{"formula": "Ag2WSe4", "sg": "I-42m", "xc": "r2SCAN+rVV10", "theoretical band gap [eV]": 1.2}
{"formula": "Au₄Be₃ intermetallic", "sg": "No. 229", "case": "spin-orbit: if heavy", "xc": "Eliashberg theory (on r2SCAN's linear response, with PBEsol's spin-orbit correction)", "superconducting temperature by isotropic Eliashberg theory in r2SCAN, with any correction for spin-orbit coupling [K]": 4.5, "superconducting temperature by anisotropic Eliashberg theory in r2SCAN, with any correction for spin-orbit coupling [K]": 4.6, "electron-phonon coupling λ in r2SCAN, with any correction for spin-orbit coupling": 0.89, "logarithmic mean energy of the phonons that couple in r2SCAN, with any correction for spin-orbit coupling [meV]": 9.5, "Sommerfeld coefficient γ in r2SCAN, with any correction for spin-orbit coupling [mJ/(mol K²)]": 9.38, "London penetration depth without defects in r2SCAN, with any correction for spin-orbit coupling [nm]": 36}
{"formula": "iseite (Mn₂Mo₃O₈)", "case": "temperature: 300", "xc": "r2SCAN", "remark": "without scattering by spins", "lattice thermal conductivity in its best direction at 300 K by the Boltzmann equation in r2SCAN [W/(m K)]": 12.08, "mean lattice thermal conductivity with one isotope of each element at 300 K by the Boltzmann equation in r2SCAN [W/(m K)]": 10.28, "lattice thermal conductivity along a at 300 K by the Boltzmann equation in r2SCAN [W/(m K)]": 12.08, "lattice thermal conductivity along b at 300 K by the Boltzmann equation in r2SCAN [W/(m K)]": 12.08, "lattice thermal conductivity along c at 300 K by the Boltzmann equation in r2SCAN [W/(m K)]": 6.29}
{"formula": "W8N", "sg": "Fmm2", "case": "(100) surface", "xc": "r2SCAN", "surface energy [J/m2]": 1.8}
{"formula": "Ag2MgSiSe4", "sg": "I-42m", "xc": "r2SCAN+rVV10", "density [g/cm³]": 4.89, "energy above competing phases [meV/atom]": 55, "cohesive energy [eV/atom]": 3.55}
{"formula": "ZrTi intermetallic", "sg": "No. 187", "xc": "r2SCAN", "density [g/cm³]": 5.63, "energy above competing phases [meV/atom]": 48, "cohesive energy [eV/atom]": 5.14, "states at Fermi level [per eV per atom]": 0.89}
{"formula": "indium zirconium iodide InZrI₃", "sg": "No. 162", "xc": "HSE06", "theoretical band gap [eV]": 1.2}
{"formula": "InSi₂P", "sg": "No. 31", "case": "(010) facet", "xc": "r2SCAN", "surface energy [J/m2]": 0.7}
{"formula": "MnGe₂O₆", "sg": "No. 136", "xc": "r2SCAN+U", "formation energy [eV/atom]": -1.9}
{"formula": "lithium carbide LiC₅", "sg": "No. 65", "xc": "isotropic Eliashberg theory in PBEsol", "superconducting temperature by isotropic Eliashberg theory [K]": 0.3}
{"formula": "RbCu₂SbSe₄", "sg": "No. 152", "xc": "r2SCAN", "volume [Å³/atom]": 27}
{"formula": "HgCdAs4", "sg": "Pc", "xc": "r2SCAN+rVV10", "shear modulus [GPa]": 22, "Young's modulus [GPa]": 57}